## InGaAl2O6 in R3, #146
MACE-MPA-0 (machine-learned potential) results
V/N: 10.0 Å3/atom

## CaTiO3 in Pm-3m, on the lattice of CaZrO3
GLLB-SC results
remark: doubtful
electron effective mass m*: 0.91 m_0

## Ga4Al2N3P3 in Cm, #8
PBEsol results
electronic density of states near the Fermi level (within about 0.4 eV): 0.029 states/eV per atom

## KCdSb in P4/nmm, #129, +1.5% [110] uniaxial strain
PBEsol results
V/N: 31.3 Å3/atom

## KBa2V3O10 in P4/mmm, #123
r2SCAN results
largest single-site spin moment (m_max): 0.000 μ_B

## GaAlP2 in P3m1
PBEsol results
remark: doubtful
electron effective mass m*: 0.33 m_0

## Zr2CrN in P63/mmc
MACE-MPA-0 (machine-learned potential) results
V/N: 16.0 Å3/atom

## Mg2Cd2S3Se in P3m1, #156
SevenNet-l3i5 (machine-learned potential) results
K0: 50 GPa

## CsTaS3 in P63mc, on the lattice of CsTaSe3
r2SCAN results
mean NN distance: 2.619 Å
avg. NN distance at the S site (2 neighbors): 2.511 Å

## TiSnS4 in Pc, #7, -1.2% isotropic strain within the (001) plane
LDA results
calculated Eg: 0.00 eV

## GaBAsSb in P3m1, #156
PBEsol results
ΔHf: 0.22 eV atom⁻¹

## NaCl-type LaP, biaxially strained by +2.4% in the (001) plane, cell otherwise fixed
RPBE results
E_strain: 16.32 meV atom⁻¹
average of the two in-plane principal stresses (tension taken as positive): 3.587 GPa